{"compound": "hydrogen-covered (111) surface of silicon", "system": "reaction AsH3(g) + H* → AsH2* + H2(g) (exchange with a surface group; the two bonds swap partners) at a surface Si atom, computational cell spanning 1.15 nm^2", "method": "transition-state theory on HSE06-D3(BJ)//r2SCAN+rVV10 with a ωB97M-V cluster correction", "remark": "not checked against measurements", "log10 of the reaction rate per free site (s⁻¹) from the gas phase at 1 Torr and 400 °C": -12.7, "log10 of the reaction rate per free site (s⁻¹) from the gas phase at 1 Torr and 600 °C": -9.0, "log10 of the reaction rate per free site (s⁻¹) from the gas phase at 1 Torr and 800 °C": -6.6, "log10 of the reaction rate per free site (s⁻¹) from the gas phase at 1 Torr and 1000 °C": -5.0}
{"compound": "hydroxylated α-cristobalite SiO2(101) with 4.9 single silanols per nm²", "system": "reaction O-SiH3* + H2O → O-SiH2(OH)* + H2 (co-reactant's ligand exchange; following O-H* + SiH3(NiPr2) → O-SiH3* + HNiPr2; the grafted Si is bonded to one O of the surface), 1.63 nm² simulation cell", "method": "transition-state theory on ωB97M-V//r2SCAN+rVV10", "remark": "r2SCAN+rVV10 missed its lab check on barriers", "log10 of the reaction rate per free site in s⁻¹ from the gas at 1 Torr and 100 °C": -10.8, "log10 of the reaction rate per free site in s⁻¹ from the gas at 1 Torr and 200 °C": -8.6, "log10 of the reaction rate per free site in s⁻¹ from the gas at 1 Torr and 300 °C": -7.2, "log10 of the reaction rate per free site in s⁻¹ from the gas at 1 Torr and 400 °C": -6.2, "base-10 logarithm of the rate constant (s⁻¹) at 100 °C, with the adsorbed state as the initial state": -7.7, "base-10 logarithm of the rate constant (s⁻¹) at 200 °C, with the adsorbed state as the initial state": -3.9}